DFT (r2SCAN) predicts that the (131) surface plane of zirconium titanium nitride (Zr₅TiN₆) (C2/m) has a work function of 2.20 eV. When Fe3PtN (Pm-3m) is measured, the saturation moment per atom is 1.58 μB (fcc). DFT (r2SCAN) gives iron platinum nitride (Fe₃PtN) (Pm3̄m) a largest atomic moment of 2.66 μB, a magnetisation of 1.79 T, a size of the spin polarisation at Fermi level of 71 % and a lead of parallel spins over the best other order of 94.1 meV per magnetic atom.